Ir(111) slab with a p(2×2) array of O adatoms in threefold fcc positions (¼ monolayer), surface O atom (bonded to Ir, and to C and Al of the adsorbate; 0.9 Å above the adsorbate-free surface's top heavy atom) beside reacted AlMe2Cl (split into CH3AlCl (on Ir and O) and CH3 (on O)), surface concentration Γ = 0.98 nm⁻²
functional: r2SCAN+rVV10
remark: other products may be lower
bond length O-Ir: 2.15 Å
bond length O-C (to the adsorbate): 1.43 Å
bond length O-Al (to the adsorbate): 1.78 Å